Calculated properties

CSe2 (C2221)
functional: DFT-r2SCAN
calculated minimum direct band gap: 1.068 eV

silver cadmium aluminum selenide AgCdAlSe3 (No. 8)
functional: DFT (LDA)
remark: doubtful: it includes the strain energy of another functional's geometry
E_f: -0.52 eV per atom